DFT results

We ran r2SCAN+rVV10 on triclinic Au2Br5Li [No. 1] and found that its minimum Au–Br interatomic distance is 2.43 Å and its minimum Li–Br interatomic distance is 2.52 Å.
When nitrogen-site silicon in monoclinic strontium thiocyanate (Sr(SCN)2) [No. 15] is calculated with r2SCAN with HSE06 band edges, the unpaired-electron count n_unp at a net charge of +3 is 0.00, the unpaired-electron count n_unp at a net charge of +2 is 1, the unpaired-electron count n_unp at a net charge of +1 is 0.00, the unpaired-electron count n_unp at a net charge of 0 is 1 and the unpaired-electron count n_unp at a net charge of -1 is 0.00.
When a vacancy on the sulfur sublattice in orthorhombic indium monosulfide (InS) [No. 58] is calculated with r2SCAN with HSE06 band edges, the unpaired-electron count n_unp at a net charge of +2 is 0.00, the unpaired-electron count n_unp at a net charge of 0 is 0.00, the unpaired-electron count n_unp at a net charge of -1 is 1 and the unpaired-electron count n_unp at a net charge of -2 is 0.00.
When rhombohedral NiO6PtSr3(01-12) [No. 167] (outermost layer O, subsurface Sr, from the bulk band edges) is calculated with HSE06, the EA is 1.55 eV.
We ran r2SCAN+rVV10 on the (110) surface of TlHgAsS3 [Cmce] (ending in Tl over S and 2 S, from the bulk band edges) and found that its VBM depth below vacuum is 5.55 eV.
When a germanium antisite on the cadmium site in tetragonal As4Cd2GeSi [No. 82] (site 2a at 0 0 0, in the growth that favours it most) is calculated with r2SCAN+rVV10 with HSE06 band edges, the formation energy at the VBM for charge state +2 is 0.23 eV, the formation energy at the VBM for charge state +1 is 0.71 eV, the formation energy at the VBM for charge state 0 is 1.42 eV and the formation energy at the VBM for charge state -1 is 3.11 eV.
When orthorhombic CoCuF4(110) [No. 65] (outermost layer a half layer of Cu, subsurface F, from the bulk band edges) is calculated with r2SCAN+U, the VBM depth below vacuum is 6.46 eV.
We ran r2SCAN with HSE06 band edges on magnesium-site lithium in cubic magnesium germanide (in the growth that favours it most) and found that its ΔH_f (E_F = E_VBM + E_g/2) is 0.06 eV.